According to r2SCAN, Y5Pt3 (C2/c) has a magnetic moment per atom of 0.00 μB/atom.

According to r2SCAN, Rh2Ge (Fm-3m) has a magnetic moment per atom of 0.00 μB/atom.

At the r2SCAN+rVV10 level, Cu2GeSe2S (Cmc2_1, No. 36) shows a magnetic moment per atom of 0.00 μB/atom.

At the HSE06+D3 level, SiF4 (I-43m) shows a magnetic moment per atom of 0.00 μB/atom.

According to PBEsol, SrCa3Ni4S8O32 (C2, No. 5) has a magnetic moment per atom of 0.00 μB/atom.

At the r2SCAN level, Sn5Pt3La2 (Ibam, No. 72) shows a magnetic moment per atom of 0.00 μB/atom.

At the r2SCAN level, Pd11FeLa28 (Cm, No. 8) shows a magnetic moment per atom of 0.00 μB/atom.

At the HSE06+D3 level, HfSe2 (P-3m1, No. 164) shows a magnetic moment per atom of 0.00 μB/atom.

At the r2SCAN level, Ba3Ag4Cd4 (Immm) shows a magnetic moment per atom of 0.00 μB/atom.

At the r2SCAN level, Pd6B (C2/c, No. 15) shows a magnetic moment per atom of 0.00 μB/atom.

At the PBEsol level, SnCa3Te4 (P4/mmm, No. 123) shows a magnetic moment per atom of 0.00 μB/atom.

According to r2SCAN+rVV10, SnRh3Sc2 (P-3m1, No. 164) has a magnetic moment per atom of 0.00 μB/atom.

According to r2SCAN+rVV10, Cd3ZnTe4 (R3m) has a magnetic moment per atom of 0.00 μB/atom.

According to r2SCAN+rVV10, Zn4Pd4La3 (Immm, No. 71) has a magnetic moment per atom of 0.00 μB/atom.

At the r2SCAN level, Pd13Se2 (P-1, No. 2) shows a magnetic moment per atom of 0.00 μB/atom.

According to r2SCAN+rVV10, LaSn2 (Cmcm) has a magnetic moment per atom of 0.00 μB/atom.